Simulation summary

With r²SCAN, we obtain for V3Ir on InGaAs2(110) an interfacial energy γ of 1.26 J m⁻². With r2SCAN with HSE06 band edges, we obtain for CrB on ZnSe(001) (remark: this method failed its lab check) an n-type Schottky barrier of 1.16 eV and a p-type Schottky barrier of 1.13 eV. Calculations on amorphous SiO₂ with a Cu₃Co overlayer with r²SCAN (remark: a learned potential made the glass) yield a Φm,eff of 4.135 eV, a workfunction of the detached gate metal of 4.316 eV and a W_sep (unrelaxed) of 0.529 J m⁻². Calculations on amorphous Mg₀.₆Al₀.₄O₁.₂/3C-SiC with dielectric-dependent PBE0 (remark: a learned potential made the glass; this method failed its lab check) yield a computed dielectric film band gap (Eg) of 6.399 eV. Calculations on cubic ZnGa₂O₄(111) on a columbite CaNb₂O₆(100) substrate with r2SCAN+rVV10 yield a work of separation per unit area of 2.55 J m⁻², a closest atomic contact across the interface of 1.99 Å and an interface dipole potential of 3.03 eV. With r2SCAN+rVV10, we obtain for cubic TmMg(100) on a β′-NbRu(111) substrate a work of separation per unit area of 4.44 J m⁻², a closest atomic contact across the interface of 2.60 Å and a work function of the film minus that of the substrate of -1.27 eV. Calculations on rhombohedral KPrO₂(101̄4) on an orthorhombic BiVO₄(010) substrate with r2SCAN+rVV10 yield a work of separation per unit area of 1.00 J m⁻², a closest atomic contact across the interface of 2.13 Å and an interface dipole potential of -2.45 eV. Calculations on InPt on amorphous Al2O3 with r2SCAN with HSE06 band edges (remark: a learned potential made the glass; doubtful) yield a p-type Schottky barrier of 4.107 eV.